Simulation summary

orthorhombic Rh₂CuZn₃ (Cmmm, #65) was studied in r²SCAN, where its ΔEf equals -0.4 eV atom⁻¹.
Within r²SCAN, Ti6Si2B (P-62m) is found to have a shear modulus of 112 GPa and an elastic modulus (E) of 272 GPa.